Calculated properties

Crystal	Space group	Theory	Direct absorption at 589 nm [per μm]	Efficiency of an ideal solar cell 0.5 μm thick by direct absorption [%]
B1 silver(I) bromide	-	r2SCAN shifted to the HSE06 gap	0.00	0.2
ZnIr2Se4	Fd-3m, no. 227	r2SCAN shifted to the HSE06 gap	7.1	24.5
Ba4AgSb3O12	Im-3m, no. 229	r2SCAN shifted to the HSE06 gap	2.1	22.8
IrAsSe	P213	r2SCAN shifted to the HSE06 gap	0.00	9.7